{"formula": "Zr3Te2", "sg": "#139", "xc": "PET-OMAD-S (machine-learned potential)", "remark": "doubtful: it includes the strain energy of another functional's geometry", "formation energy [eV/atom]": -0.7}
{"formula": "In4Se5S", "sg": "Cm", "xc": "optB88-vdW", "remark": "doubtful: it includes the strain energy of another functional's geometry", "formation energy [eV/atom]": -0.6}
{"formula": "HfV4", "sg": "#12", "xc": "MACE-MPA-0 (machine-learned potential)", "remark": "doubtful: it relaxed to a cell whose proportions differ from the given one's by over 8%", "formation energy [eV/atom]": 0.1}
{"formula": "Li3Ga", "sg": "Fm-3m", "xc": "r2SCAN-L", "formation energy [eV/atom]": -0.2}
{"formula": "FePtO3", "sg": "#148", "xc": "vdW-DF2", "remark": "not the ground state; doubtful: it includes the strain energy of another functional's geometry", "formation energy [eV/atom]": -1.0}
{"formula": "Zr3Zn", "sg": "Pmmm", "xc": "optB86b-vdW", "formation energy [eV/atom]": -0.1}
{"formula": "NaLuTe2", "sg": "#166", "xc": "r2SCAN", "formation energy [eV/atom]": -1.5}
{"formula": "Pb6S3Se2Te", "sg": "C2/m", "xc": "LDA", "remark": "doubtful: it includes the strain energy of another functional's geometry", "formation energy [eV/atom]": -0.5}
{"formula": "ZrSnS2Se2", "sg": "#164", "xc": "BEEF-vdW", "formation energy [eV/atom]": -0.9}
{"formula": "Cd5SeTe4", "sg": "#166", "xc": "PBEsol", "formation energy [eV/atom]": -0.3}
{"formula": "NaAg3HfS4", "sg": "P-43m", "xc": "LDA", "formation energy [eV/atom]": -0.8}
{"formula": "TaVN2", "sg": "#157", "xc": "HSE06", "formation energy [eV/atom]": -1.2}
{"formula": "FePt4", "sg": "#87", "xc": "MACE-MPA-0 (machine-learned potential)", "formation energy [eV/atom]": -0.2}
{"formula": "Ca2In2S5", "sg": "P-3m1", "xc": "r2SCAN+D3(BJ)-ATM", "formation energy [eV/atom]": -1.6}
{"formula": "SrPd2SnP", "sg": "#107", "xc": "AM05", "formation energy [eV/atom]": -0.8}
{"formula": "Sc4Y3N7", "sg": "#160", "xc": "r2SCAN+SOC", "remark": "doubtful: it includes the strain energy of another functional's geometry", "formation energy [eV/atom]": -2.0}
{"formula": "BaWP3", "sg": "#12", "xc": "PBEsol", "formation energy [eV/atom]": -0.4}
{"formula": "SrCaHf2O6", "sg": "#44", "xc": "PBEsol", "remark": "doubtful: two programs disagree under PBEsol", "formation energy [eV/atom]": -3.4}
{"formula": "ScAl2", "sg": "P6/mmm", "xc": "r2SCAN-L", "formation energy [eV/atom]": -0.5, "observed": "ScAl2 (Fd-3m): formation enthalpy = -141.6 kJ/mol, or -0.4892 eV/atom (reaction calorimetry)"}
{"formula": "MgRhNiIn", "sg": "#216", "xc": "WC", "formation energy [eV/atom]": -0.3}
{"formula": "Sn4SeS5", "sg": "#6", "xc": "r2SCAN+D3(BJ)", "formation energy [eV/atom]": -0.5}
{"formula": "Pb4CdSTe4", "sg": "#160", "xc": "r2SCAN", "formation energy [eV/atom]": -0.5}
{"formula": "TaIrNi", "sg": "#194", "xc": "r2SCAN", "formation energy [eV/atom]": -0.5}
{"formula": "TaMo2", "sg": "P4/mmm", "xc": "PET-OMat-S (machine-learned potential)", "formation energy [eV/atom]": -0.1}
{"formula": "LaCoIrGe2", "sg": "#119", "xc": "r2SCAN", "formation energy [eV/atom]": -0.7}
{"formula": "Ca4Zn3HgAs4", "sg": "#1", "xc": "r2SCAN+D3(BJ)-ATM", "formation energy [eV/atom]": -0.9}
{"formula": "PoTe3Se8", "sg": "#5", "xc": "rVV10", "formation energy [eV/atom]": 0.0}
{"formula": "Ag2TlGaSSe3", "sg": "P1", "xc": "rev-vdW-DF2", "remark": "doubtful: it includes the strain energy of another functional's geometry", "formation energy [eV/atom]": -0.3}
{"formula": "Na2BaSrSb2", "sg": "P-4m2", "xc": "r2SCAN", "formation energy [eV/atom]": -1.0}
{"formula": "dicopper tin trisulfide", "sg": "#44", "xc": "PBEsol", "formation energy [eV/atom]": -0.4, "observed": "Cu2SnS3 (phase not stated): formation enthalpy = -263.79 kJ/mol, or -0.45567 eV/atom (298 K, from measured reaction enthalpy plus reference data)"}
{"formula": "SnPb3Se3Te", "sg": "#160", "xc": "LDA", "formation energy [eV/atom]": -0.3}
{"formula": "CaRhGe3", "sg": "#107", "xc": "HSE06", "remark": "doubtful: it includes the strain energy of another functional's geometry", "formation energy [eV/atom]": -0.6}